DFT results

Compound & Space group & Functional & Average volume per atom [Å3/atom] \\
\hline
Cs₂Rh₂NiS₄ & Cmcm, No. 63 & DFT-PBEsol & 24.3 \\